reaction MoHCp(CO)3* + O* → MoH(cyclo[CCHCHCHCH])(CO)3* + OH* on Mo(110) precovered with 11.4 O per nm², supercell area of 1.75 nm² | optB88-vdW//rev-vdW-DF2 (remark: the same calculation in rev-vdW-DF2 missed its lab check on clean surfaces' barriers; a bond is so stretched that an adsorbate may be little more than its pieces; it may split as it lands; the layer rearranges into a lower form than its reference; the layer has a lower arrangement that the search missed; the barrier may be far too high, as the path may not begin at the reactant's lowest pose; the layer rearranges into a higher form than its reference, and a lower one may exist) | transition-state energy relative to the separately adsorbed reactants: 2.46 eV